DFT results

When Pt3ZrLa2Si4 in P-4m2 is calculated with r²SCAN, the absorption of a small sphere in water (400 to 700 nm) is 16 μm²/μm³ and the absorption of a small sphere in water (700 to 1350 nm) is 5.8 μm²/μm³. When Rh2PdSn in P4/mmm is calculated with r²SCAN, the absorption of a small sphere in water (400 to 700 nm) is 13 μm²/μm³ and the absorption of a small sphere in water (700 to 1350 nm) is 3.9 μm²/μm³. When Ru3Nb2Mg in P4/mmm is calculated with r²SCAN, the absorption of a small sphere in water (400 to 700 nm) is 7.6 μm²/μm³ and the absorption of a small sphere in water (700 to 1350 nm) is 2.9 μm²/μm³. When ZnY4SeS2 in P2/m is calculated with r²SCAN, the absorption of a small sphere in water (400 to 700 nm) is 31 μm²/μm³ and the absorption of a small sphere in water (700 to 1350 nm) is 8.4 μm²/μm³. We ran r²SCAN on RhBaSi3 in I4mm and found that its absorption of a small sphere in water (400 to 700 nm) is 19 μm²/μm³ and its absorption of a small sphere in water (700 to 1350 nm) is 5.1 μm²/μm³. We ran r²SCAN on GdCoAl5 in P4/mmm and found that its absorption of a small sphere in water (400 to 700 nm) is 12 μm²/μm³ and its absorption of a small sphere in water (700 to 1350 nm) is 6.2 μm²/μm³. When SrMg2In3 in P63/mmc is calculated with r²SCAN, the absorption of a small sphere in water (400 to 700 nm) is 12 μm²/μm³ and the absorption of a small sphere in water (700 to 1350 nm) is 2.5 μm²/μm³. We ran r²SCAN on NbHfGe2Sb2 in P4mm and found that its absorption of a small sphere in water (400 to 700 nm) is 7.3 μm²/μm³ and its absorption of a small sphere in water (700 to 1350 nm) is 3.9 μm²/μm³. When Sn4Pt2Ni in R-3m is calculated with r²SCAN, the absorption of a small sphere in water (400 to 700 nm) is 13 μm²/μm³ and the absorption of a small sphere in water (700 to 1350 nm) is 5.2 μm²/μm³. When V5TcSi2 in P-4m2 is calculated with r²SCAN, the absorption of a small sphere in water (400 to 700 nm) is 8.9 μm²/μm³ and the absorption of a small sphere in water (700 to 1350 nm) is 3.2 μm²/μm³. We ran r²SCAN on MnCo2Zn2 in R-3m and found that its absorption of a small sphere in water (400 to 700 nm) is 16 μm²/μm³ and its absorption of a small sphere in water (700 to 1350 nm) is 8.0 μm²/μm³. We ran r²SCAN on W4HfSc in F-43m and found that its absorption of a small sphere in water (400 to 700 nm) is 10 μm²/μm³ and its absorption of a small sphere in water (700 to 1350 nm) is 4.2 μm²/μm³. We ran r²SCAN on Zr3NbN3 in Cmcm and found that its absorption of a small sphere in water (400 to 700 nm) is 17 μm²/μm³ and its absorption of a small sphere in water (700 to 1350 nm) is 5.9 μm²/μm³. We ran r²SCAN on Hf2Si in P6_3/mmc and found that its absorption of a small sphere in water (400 to 700 nm) is 12 μm²/μm³ and its absorption of a small sphere in water (700 to 1350 nm) is 4.2 μm²/μm³. When Y4Te3Se in Cmmm is calculated with r²SCAN+rVV10, the absorption of a small sphere in water (400 to 700 nm) is 30 μm²/μm³ and the absorption of a small sphere in water (700 to 1350 nm) is 10 μm²/μm³. We ran r²SCAN on AlGaSc4O in Cmcm and found that its absorption of a small sphere in water (400 to 700 nm) is 20 μm²/μm³ and its absorption of a small sphere in water (700 to 1350 nm) is 5.3 μm²/μm³. When Al4PdIrNi2 in R-3m is calculated with r²SCAN, the absorption of a small sphere in water (400 to 700 nm) is 24 μm²/μm³ and the absorption of a small sphere in water (700 to 1350 nm) is 4.7 μm²/μm³. When Rh8La3Sr in R3m is calculated with r²SCAN, the absorption of a small sphere in water (400 to 700 nm) is 15 μm²/μm³ and the absorption of a small sphere in water (700 to 1350 nm) is 3.2 μm²/μm³. When NiMnLiGe in F-43m is calculated with r²SCAN, the absorption of a small sphere in water (400 to 700 nm) is 12 μm²/μm³ and the absorption of a small sphere in water (700 to 1350 nm) is 11 μm²/μm³. We ran r²SCAN on Hf2TiTaN in P4/mmm and found that its absorption of a small sphere in water (400 to 700 nm) is 15 μm²/μm³ and its absorption of a small sphere in water (700 to 1350 nm) is 5.0 μm²/μm³. When IrLaPO in P4/nmm is calculated with r²SCAN, the absorption of a small sphere in water (400 to 700 nm) is 11 μm²/μm³ and the absorption of a small sphere in water (700 to 1350 nm) is 7.4 μm²/μm³. We ran r²SCAN on La2CdIn in Fm-3m and found that its absorption of a small sphere in water (400 to 700 nm) is 19 μm²/μm³ and its absorption of a small sphere in water (700 to 1350 nm) is 5.1 μm²/μm³. We ran r²SCAN on NiSr2Si3 in Fmmm and found that its absorption of a small sphere in water (400 to 700 nm) is 16 μm²/μm³ and its absorption of a small sphere in water (700 to 1350 nm) is 7.5 μm²/μm³. When Ni3Pt4Al in I4/mmm is calculated with r²SCAN, the absorption of a small sphere in water (400 to 700 nm) is 14 μm²/μm³ and the absorption of a small sphere in water (700 to 1350 nm) is 3.8 μm²/μm³.